DFT results

trigonal LaLuO6Sc2 (#164), +0.5% biaxial strain in the (0001) plane; r2SCAN; strain along the (0001) plane normal -0.515 %
Mg3CdZn2O6 (P3m1), -2% biaxial strain in the (0001) plane; PBE; strain along the (0001) plane normal 1.859 %